First-principles data

With DFT (r2SCAN), we obtain for HfCuSi (space group Pnma, no. 62) an E_form of -0.64 eV/atom.
With DFT (r2SCAN), we obtain for Be2SiC2 (space group P-4m2, no. 115) an E_form of -0.05 eV/atom.
With hybrid DFT (HSE06), we obtain for Ba4FeNbO8 (space group Cmmm, no. 65) an E_form of -2.72 eV/atom.
Calculations on LaZrTa3O11 (space group C2221, no. 20) with DFT (r2SCAN) yield an E_form of -3.39 eV/atom.
Calculations on PrPtBi (space group F-43m, no. 216) with DFT (r2SCAN) yield an E_form of -1.14 eV/atom.
With DFT (r2SCAN), we obtain for SiTeS (space group C2/m, no. 12) an E_form of -0.40 eV/atom.
Calculations on Ti5Sn3O (space group P63/mcm, no. 193) with DFT (r2SCAN) yield an E_form of -0.92 eV/atom.
With r2SCAN+rVV10, we obtain for HgCd2Te3 (space group Cc) an E_form of -0.39 eV/atom.
With DFT (r2SCAN), we obtain for NaInO2 (sodium indate) (space group R-3m, no. 166) an E_form of -1.88 eV/atom.
With DFT (r2SCAN), we obtain for EuCu2O4 (space group I41/a, no. 88) an E_form of -1.65 eV/atom.
With DFT (r2SCAN), we obtain for PbSb2O6-type strontium metaantimonate (space group P-31m, no. 162) an E_form of -2.07 eV/atom.
With r2SCAN+rVV10, we obtain for GaSiO3 (space group P-31m, no. 162) an E_form of -2.51 eV/atom.